BaLaInO<sub>4</sub> (barium lanthanum indate) (P2<sub>1</sub>/c) was studied in r2SCAN shifted to the HSE06 gap, where its index of refraction at 589 nm for light polarized 4° from the c-axis equals 2.03, its RI at 589 nm (along b) equals 2.04 and its refractive index at 589 nm nearly parallel to a* equals 2.05.

C10H9NO6 (P-1) was studied in r2SCAN+rVV10 shifted to the HSE06 gap, where its index of refraction at 32° to the a-axis for a wavelength of 589 nm equals 1.49, its RI (λ = 589 nm, close to the ac-plane normal) equals 1.91 and its index of refraction at 589 nm for light polarized 27° from the c-axis equals 1.97.